DFT results

| formula | system | theory | remark | size of its energy difference between the two domains [eV] |
|---|---|---|---|---|
| 180° domain wall on (100) in ferroelectric orthorhombic Pca2_1 Hf0.5Zr0.5O2 with Mg substituted for Hf at the wall | tetragonal order reversed, polar layers in registry, cation planes alternating along the c axis, q = -2 e, defect site (0, 0, 0) referred to the non-polar parent cell, 1 defect / 51 Å² of wall | HSE06 on r2SCAN+rVV10 geometries | not checked against measurements; uncorrected for its images' field, which can attract the wall | 0.015 |